Simulation summary

DFT-PBE gives a C11b molybdenum disilicide(001) slab (11.8 Å film) a work function of 4.5 eV. In experiments on MoSi2 (I4/mmm), the work function is 4.73 eV. DFT (LDA) gives a tantalum phosphide(11-20) slab (#187) (6.6 Å film) a work function of 4.5 eV. RPBE gives a (100) slab of vanadium niobium oxide VNbO4 (#113) (7.1 Å film) a work function of 5.2 eV. DFT-PBEsol predicts that the (100) surface of ε-Cu3Sn (Pmmn) (4.3 Å film) has a work function of 4.6 eV.